Calculated properties

According to HISS, V_C near the interface of SiO2 on the polar faces of 4H-SiC, model 3 (SiO2 on C-face 4H-SiC(000-1), interface 2, 3.2 Å deep in the 4H-SiC, site with 4 Si neighbours) (remark: one site in one model; includes a wider rearrangement of the stack; the carrier is trapped on other atoms nearby; involves a charge that breaks a bond of the interface's own; the same calculation in HSE06 missed its lab check) has a Fermi level above the 4H-SiC VBM at which charge states 0 and -2 have equal formation energy of 3.20 eV. According to DFT-HSE06, interstitial C near the interface of Al2O3 on 4H-SiC(0001) (0.5 Å into the amorphous Al2O3 from interface 2, the C face, (000-1), of 4H-SiC against Al2O3, bonded to 1 C + 3 Si at charge +2, bonded to 2 Al + 1 C + 1 Si at charge -4) (remark: one site in one model; one charge is only metastable; the glass itself may hold the carrier; includes a wider rearrangement of the stack; involves a charge that breaks a bond of the interface's own; the defect moves or rebonds away from this site; not converged with the cell's size; this method missed its lab check) has a Fermi level above the 4H-SiC VBM at which charge states -3 and -4 have equal formation energy of 3.07 eV, an E_CBM − ε(-3/-4) in 4H-SiC of 0.06 eV, an E(-3/-4) − EV, with EV of amorphous Al2O3 of 5.48 eV and an E_CBM(a-Al2O3) − ε(-3/-4) of -0.04 eV.